DFT-r2SCAN run on TaTc2O9 [P-3m1, no. 164] finished: magnetic moment = 0.00 μB per atom
DFT-r2SCAN run on Ca3MoO5 [Cc] (remark: the magnetic order is undecided) finished: magnetic moment = 0.22 μB per atom
DFT-r2SCAN run on Sr2MoO5 [C2/m] finished: magnetic moment = 0.00 μB per atom
DFT-r2SCAN run on iridium trioxide (IrO3) [Fd-3m, no. 227] finished: volume = 15.7 Å³ per atom
DFT-r2SCAN run on GaMo3N5 [Cm, no. 8] finished: formation energy = -0.33 eV per atom
r2SCAN+U+rVV10 run on YBiCoO6 [P312, no. 149] finished: formation energy = -1.77 eV per atom
DFT-r2SCAN run on Sr2CoTeSe5 [P1, no. 1] finished: density = 4.98 g/cm³, energy above competing phases = 64 meV/atom, cohesive energy = 3.69 eV/atom, states at Fermi level = 0.16 per eV per atom
r2SCAN+rVV10 run on TaPd2Se4 [Pnma, no. 62] finished: computed band gap = 0.00 eV
DFT-r2SCAN run on TiMnCo4Ge2(1 0 3) slab [I41/amd, no. 141] finished: surface energy = 2.31 J/m²
r2SCAN+U run on Cu4VO4 [C2/c, no. 15] finished: magnetic moment = 0.00 μB per atom
r2SCAN+rVV10 run on HgAuTe2 [P21/c, no. 14] finished: density = 9.93 g/cm³, energy above competing phases = 39 meV/atom, cohesive energy = 2.47 eV/atom, states at Fermi level = 0.34 per eV per atom
DFT-r2SCAN run on D019 Fe3Ge [P63/mmc, no. 194] finished: density = 8.13 g/cm³, energy above competing phases = 37 meV/atom, cohesive energy = 4.51 eV/atom, states at Fermi level = 0.53 per eV per atom
r2SCAN+U+rVV10 run on YCu3CrTc3O12 [R-3, no. 148] finished: volume = 10.3 Å³ per atom
DFT-HSE06 run on Cu2O3 [R-3c] finished: bulk modulus in HSE06 = 212 GPa, shear modulus in HSE06 = 113 GPa, Young's modulus in HSE06 = 287 GPa
DFT-r2SCAN run on MoTcP2 [P-6m2] finished: energy above competing phases = 40 meV/atom, states at Fermi level = 0.42 per eV per atom
DFT-r2SCAN run on Zr2Ta4Ge5 [Ibam, no. 72], nonmagnetic calculation finished: formation energy = -0.58 eV per atom
r2SCAN+rVV10 run on Nb3P4 [Cm, no. 8] finished: formation energy = -0.96 eV per atom
r2SCAN+rVV10 run on In3SbS4 [P-1, no. 2] finished: formation energy = -0.62 eV per atom
r2SCAN+rVV10 run on gallium monoxide (GaO) [Pnnm, no. 58] finished: shear modulus = 40 GPa, Young's modulus = 87 GPa
DD-RSH-CAM with spin-orbit coupling run on YScAl2O6 [Pmc21, no. 26] finished: computed excess of the least direct gap over the band gap by DD-RSH-CAM = 0.23 eV
DFT-r2SCAN run on Y2NbO5 [R-3m, no. 166] finished: formation energy = -3.34 eV per atom
DFT-r2SCAN run on SrCaMoTe4 [P2/m] finished: formation energy = -1.21 eV per atom
DFT-r2SCAN run on calcium orthoborate (Ca3(BO3)2) [R-3c, no. 167] finished: density = 3.13 g/cm³, energy above competing phases = -52 meV/atom, cohesive energy = 6.39 eV/atom; vs expt.: density = 3.11 g/cm³ (takedaite, calculated from cell, X-ray)
DFT-r2SCAN run on AuInGa2O6 [I4/mcm, no. 140] finished: magnetic moment = 0.00 μB per atom